First-principles data

monoclinic lithium nickel iron oxide Li2NiFeO4 (P2/m) was studied in r²SCAN+U, where its incompressibility equals 129 GPa. Within r²SCAN, tetragonal Ca2AgSc2Ge2O8(AsO4) (I41/acd) is found to have an incompressibility of 121 GPa. Within r²SCAN+rVV10, orthorhombic strontium lanthanum silicide Sr7LaSi16 (Cmmm) is found to have an incompressibility of 57 GPa. Within r²SCAN, rhombohedral BiTeF (R-3m) is found to have an incompressibility of 58 GPa. Within r²SCAN+rVV10, Ge4SbAs7 (Pmc21) is found to have an incompressibility of 27 GPa. rhombohedral indium tin oxide In3SnO6 (R-3) was studied in r²SCAN, where its incompressibility equals 53 GPa. rhombohedral Sc2CoBe3 intermetallic (R-3m) was studied in r²SCAN, where its incompressibility equals 104 GPa. Within r²SCAN, Ca2YC6 (Immm) is found to have an incompressibility of 79 GPa. tetragonal RuInGa2 intermetallic (P42/mnm) was studied in r²SCAN+rVV10, where its incompressibility equals 113 GPa. tetragonal silver palladium chromium oxide AgPdCrO4 (P4122) was studied in r²SCAN+U, where its incompressibility equals 165 GPa. Within r²SCAN, hexagonal La7Pt3 intermetallic (P63mc) is found to have an incompressibility of 48 GPa. Within r²SCAN, tetragonal nickel beryllium silicide Ni4Be8Si (I4/m) is found to have an incompressibility of 174 GPa. WMoO6 (Pm) was studied in r²SCAN+rVV10, where its incompressibility equals 70 GPa. Within r²SCAN+rVV10, Cd4SiAs4 (P-421c) is found to have an incompressibility of 66 GPa. Within r²SCAN, tetragonal HfGeTe (P4/nmm) is found to have an incompressibility of 40 GPa. trigonal In4C6Te5 (P-3m1) was studied in r²SCAN+rVV10, where its incompressibility equals 52 GPa.